C₁₄H₈S₂ (P2₁/c, #14)
functional: r2SCAN+rVV10
K/μ: 2.37
longitudinal sound velocity: 3.53 km/s
transverse wave speed c_T: 1.83 km/s
average sound velocity: 2.05 km/s
Debye temperature (Θ_D): 277 K
theoretical minimum κ_L: 0.82 W/mK